Computed values

one Ni atom replacing an Si atom in the topmost plane of the C54-TiSi2(131) surface terminated by both Si and Ti (Ni relaxes to an off-site position, axes chosen so that a < b < c) was studied in rev-vdW-DF2, where its vertical offset of Ni above the highest atoms of the clean substrate equals -0.89 Å, its Ni offset from the lattice site equals 1.15 Å, its nearest Ni–Si separation equals 2.17 Å, its nearest Ni–Ti separation equals 2.52 Å, its atoms-in-molecules (AIM) charge of nickel equals -1.15 e and its max. host atom displacement equals 0.44 Å.
Within rev-vdW-DF2, Ni_Si in TiSi(210) (Si/Ti-terminated, site depth 3.4 Å) (axes b < c < a) is found to have a vertical offset of Ni above the highest atoms of the clean substrate of -3.37 Å, a Ni offset from the lattice site of 0.06 Å, a nearest Ni–Si separation of 2.27 Å, a nearest Ni–Ti separation of 2.46 Å, an atoms-in-molecules (AIM) charge of nickel of -1.33 e and a max. host atom displacement of 0.09 Å.
Ni in place of one Si atom 2.6 Å below the Si/Ti-terminated Ti5Si3(0001) surface was studied in rev-vdW-DF2, where its vertical offset of Ni above the highest atoms of the clean substrate equals -2.57 Å, its Ni offset from the lattice site equals 0.10 Å, its nearest Ni–Ti separation equals 2.40 Å, its nearest Ni–Si separation equals 2.82 Å, its atoms-in-molecules (AIM) charge of nickel equals -1.43 e and its max. host atom displacement equals 0.25 Å.